* ordered In<sub>0.6</sub>Ga<sub>0.4</sub>As<sub>0.8</sub>Sb<sub>0.2</sub> [R3m]: DFT (r2SCAN) atomic volume 27.5 A^3/atom
* Pd2 W1 [Immm], (001) biaxial strain, ε<sub>∥</sub> = +3%, ε<sub>⊥</sub> = 0: DFT (r2SCAN) lowest optical phonon frequency at Γ (imaginary shown as negative) 95.27 cm^-1
* rutile PbO<sub>2</sub>, +1.5% [100] uniaxial strain: hybrid DFT (HSE06) computed bandgap energy 0.41 eV; vs lab value: unstrained PbO2 (β, P42/mnm): optical gap 1.7 eV
* CaAl2Ge2O8 [P-3]: DFT (PBEsol) long-wavelength index of refraction (isotropic average) 1.702, optical anisotropy Δn (n<sub>e</sub> − n<sub>o</sub>) 0.000; vs lab value: CaAl2Ge2O8 (phase not stated): refractive index 1.641 (at 589 nm, least principal value)
* Bi4Te3S3 [Pmn21]: r²SCAN+D3(BJ) atomic volume 31.4 A^3/atom
* Ca4 F4 O1 S1 [C2/m]: MS1 (remark: doubtful) hole effective mass (harmonic mean over directions) 1.412 m₀
* Sn3Si5 [P-43m]: hybrid DFT (HSE06) elastic stiffness c44 58.13 GPa, ν (Hill average) 0.228, empirical-model Hv 7.199 GPa, aggregate compressional wave velocity V<sub>P</sub> 5.749 km/s, transverse wave speed c<sub>T</sub> in a polycrystalline solid 3.411 km/s, Debye temperature from elastic constants 383.9 K
* Bi2 Ni1 [C2/m], at 1 GPa: WC atomic volume 22.9 A^3/atom
* Cd5S2Se2Te [I-4m2]: DFT (PBEsol) lowest optical phonon frequency at Γ (imaginary shown as negative) 29.30 cm^-1, mean phonon thermal conductivity κ<sub>ph</sub> at a temperature of 300 K 3.980 W m-1 K-1, phonon thermal conductivity perpendicular to the c-axis at 300 K 4.503 W m-1 K-1, mean κ<sub>lat</sub> of the monoisotopic crystal at T = 300 K 4.039 W m-1 K-1
* Rb [I4/mmm]: hybrid DFT (HSE06) (remark: doubtful: it includes the strain energy of another functional's geometry) E − E<sub>bcc</sub> 0.040 meV per atom
* Au1 Sc1 Se2 [R3m]: hybrid DFT (HSE06) computed bandgap energy 1.06 eV
* Cd2 Cs2 Po2 S1 [C2/m], +2% [001] uniaxial strain: DFT (r2SCAN) lowest optical phonon frequency at Γ (imaginary shown as negative) 32.38 cm^-1